Task: estimate the hybrid DFT (HSE06) result for Sb_Sn-Zn_Sn in tetragonal rutile SnO2 (charge +1, spin 1, about C1 symmetry, nucleus: Zn with 5 O at 1.95 to 2.22 Å, part of the defect, 2.29 Å from the atom with the most spin).
Answer: ⁶⁷Zn electric quadrupole coupling e²qQ/h 17.8 MHz, asymmetry parameter η 0.07, ∫(ρ↑ − ρ↓) dV over the atom's Voronoi cell -0.003 electrons, s-projected spin magnetization within the atom's PAW sphere -0.003 electrons, Np↑ − Np↓ in the atom's PAW sphere -0.005 electrons and d contribution to the site's PAW-sphere spin magnetisation 0.005 electrons